Calculated properties

Al(C₂H₅)₃* dissociation to Al(C₂H₅)₂* and C₂H₅* on the Al-terminated Al₃Ta(110) surface at a precoverage of 5.0 I nm⁻², 1.4 nm² cell
functional: RPBE//rev-vdW-DF2
remark: the saddle has no imaginary mode on a rigid slab; it binds differently on the clean surface; the clean surface's value is doubtful
energy of the transition state less that on the clean surface, both relative to the gas: 1.12 eV

the reaction RuF5* → RuF4* + F* on Ru/Si-terminated CsCl-type RuSi(110) precovered with 3.1 N(CH3)2 per nm², 0.97 nm² cell
functional: r2SCAN+rVV10//rev-vdW-DF2
remark: the same calculation in rev-vdW-DF2 missed its lab check on clean surfaces' barriers; the saddle has no imaginary mode on a rigid slab; the clean surface's value is doubtful
energy of the transition state less that on the clean surface, both relative to the gas: -0.77 eV

the reaction Sc(Me-amd)Cp2* → Sc(CH3NC(CH3)NCH2)Cp2* + H* on Al/Sc-terminated Al3Sc(111) precovered with 10.3 Sc per nm², 2.03 nm² cell, Me-amd: N,N'-dimethylacetamidinate
functional: optB88-vdW//rev-vdW-DF2
remark: the same calculation in rev-vdW-DF2 missed its lab check on clean surfaces' barriers; the clean surface was searched harder than the layer; it binds differently on the clean surface; further bonds break past the saddle
energy of the transition state less that on the clean surface, both relative to the gas: -3.97 eV

decomposition of SiH₃Cl* to SiH₃* + Cl* over silicon-terminated NbSi₂(101̄2) with preadsorbed fluorine (16.3 atoms/nm²), 1.53 nm² cell
functional: optB88-vdW//rev-vdW-DF2
remark: the same calculation in rev-vdW-DF2 missed its lab check on clean surfaces' barriers; the layer has a lower arrangement that the search missed; the barrier may be too high, as the path starts above the reactants' lowest state; the saddle has no imaginary mode on a rigid slab; the surface itself rearranges; the layer rearranges into a higher form than its reference, and a lower one may exist; may include a further rebuilding of the surface; it binds differently on the clean surface
energy of the transition state less that on the clean surface, both relative to the gas: 3.74 eV

the reaction Si2Cl6* → SiCl2SiCl3* + Cl* on Si-terminated PtSi(011) (axes b < a < c) precovered with 15.8 Si per nm², 1.58 nm² cell
functional: r2SCAN+rVV10//rev-vdW-DF2
remark: the same calculation in rev-vdW-DF2 missed its lab check on clean surfaces' barriers; the search may have missed a lower arrangement of the layer; DFT didn't follow the whole path; it binds differently on the clean surface
energy of the transition state less that on the clean surface, both relative to the gas: 0.14 eV

reaction Ni(CH2CHCH2)(Cp)* → Ni(CH2CHCH2)* + (Cp)* on Ni-terminated δ-Ni2Si(100) (axes b < a < c) precovered with 2.9 N(CH3)2 per nm², 1.05 nm² cell
functional: rev-vdW-DF2
remark: this method missed its lab check on clean surfaces' barriers; the barrier may be too high, as the path starts above the reactants' lowest state; the layer rearranges into a higher form than its reference, and a lower one may exist; it binds differently on the clean surface
energy of the transition state less that on the clean surface, both relative to the gas: 2.66 eV

the reaction Ru(acac)2(CO)2* → Ru(acac)2(CO)* + CO* on Ru(0001) precovered with 13.2 Al per nm², 1.59 nm² cell, acac: acetylacetonate
functional: optB88-vdW//rev-vdW-DF2
remark: the same calculation in rev-vdW-DF2 missed its lab check on clean surfaces' barriers; the barrier may be far too high, as the path may not begin at the reactant's lowest pose; the surface itself rearranges; the search may have missed a lower arrangement of the layer; it binds differently on the clean surface
energy of the transition state less that on the clean surface, both relative to the gas: 0.55 eV

reaction Cu(P(CH3)3)(acac)* → Cu(acac)* + P(CH3)3* on Al-terminated θ-CuAl2(001) precovered with 2.7 CH3CH(CH2)CH3 per nm², 1.83 nm² cell, acac: acetylacetonate
functional: RPBE//rev-vdW-DF2
remark: the saddle has no imaginary mode on a rigid slab; the surface itself rearranges; the search may have missed a lower arrangement of the layer; the clean surface's value is doubtful; further bonds break past the saddle
energy of the transition state less that on the clean surface, both relative to the gas: 1.95 eV

reaction Ru(EtCp)2* → Ru(cyclo[C(CHCH3)CHCHCHCH])(EtCp)* + H* on Al-terminated RuAl(100) precovered with 22.3 Ru per nm², 1.61 nm² cell
functional: RPBE//rev-vdW-DF2
remark: the search may have missed a lower arrangement of the layer; it binds differently on the clean surface
energy of the transition state less that on the clean surface, both relative to the gas: -3.69 eV

reaction Al(CH3CH(CH2)CH3)3* → Al(CH3CH(CH2)CH3)2* + CH3CH(CH2)CH3* on Al/Ni-terminated NiAl(110) precovered with 2.4 Me-amd per nm², 1.64 nm² cell, Me-amd: N,N'-dimethylacetamidinate
functional: r2SCAN+rVV10//rev-vdW-DF2
remark: the same calculation in rev-vdW-DF2 missed its lab check on clean surfaces' barriers; the layer rearranges into a higher form than its reference, and a lower one may exist; it binds differently on the clean surface
energy of the transition state less that on the clean surface, both relative to the gas: 0.88 eV

decomposition of adsorbed SiHCl₃ to adsorbed SiCl₃ and adsorbed H on silicon-terminated C54 TiSi₂(111) with 8.8 preadsorbed bromine atoms per square nanometer, 1.36 nm² cell
functional: optB88-vdW//rev-vdW-DF2
remark: the same calculation in rev-vdW-DF2 missed its lab check on clean surfaces' barriers; the layer has a lower arrangement that the search missed; the surface itself rearranges; the search may have missed a lower arrangement of the layer; may include a further rebuilding of the surface; the layer is metastable; the clean surface's value is doubtful
energy of the transition state less that on the clean surface, both relative to the gas: 1.60 eV

AlH(CH₃)₂* → AlH(CH₃)* + CH₃* on CH₃-precovered (7.8 nm⁻²) Al/Ir-terminated IrAl(110), 1.02 nm² cell
functional: r2SCAN+rVV10//rev-vdW-DF2
remark: the same calculation in rev-vdW-DF2 missed its lab check on clean surfaces' barriers; the saddle has no imaginary mode on a rigid slab; the surface itself rearranges; the layer rearranges into a higher form than its reference, and a lower one may exist; the clean surface was searched harder than the layer; it binds differently on the clean surface
energy of the transition state less that on the clean surface, both relative to the gas: 3.99 eV

reaction CoCp(CO)2* → Co(cyclo[CCHCHCHCH])(CO)2* + H* on Si-terminated CoSi2(111) precovered with 6.1 I per nm², 1.49 nm² cell
functional: optB88-vdW//rev-vdW-DF2
remark: the same calculation in rev-vdW-DF2 missed its lab check on clean surfaces' barriers; the layer rearranges into a higher form than its reference, and a lower one may exist; the search may have missed a lower arrangement of the layer; it binds differently on the clean surface
energy of the transition state less that on the clean surface, both relative to the gas: 1.90 eV

reaction Rh(CH2CHCH2)(CO)2* → Rh(CH2CHCH2)(CO)* + CO* on Si-terminated MnP-type RhSi(011) (axes b < a < c) precovered with 7.6 I per nm², 1.58 nm² cell
functional: optB88-vdW//rev-vdW-DF2
remark: the same calculation in rev-vdW-DF2 missed its lab check on clean surfaces' barriers; it binds differently on the clean surface; the clean surface's value is doubtful
energy of the transition state less that on the clean surface, both relative to the gas: 2.64 eV

reaction Rh(cod)(Cp)* → Rh(Cp)* + cod* on Rh(211) precovered with 7.3 CO per nm², 1.78 nm² cell, cod: 1,5-cyclooctadiene
functional: RPBE//rev-vdW-DF2
remark: the barrier may be far too high, as the path may not begin at the reactant's lowest pose; DFT didn't follow the whole path; the clean surface's value is doubtful
energy of the transition state less that on the clean surface, both relative to the gas: 3.28 eV

bond-breaking step H₂O₂* → OOH* + hydrogen adatom on iridium (111) with a preadsorbed CH₂CHCH₂ density of 2.9 nm⁻², 1.03 nm² cell
functional: optB88-vdW//rev-vdW-DF2
remark: the same calculation in rev-vdW-DF2 missed its lab check on clean surfaces' barriers; it binds differently on the clean surface
energy of the transition state less that on the clean surface, both relative to the gas: 0.03 eV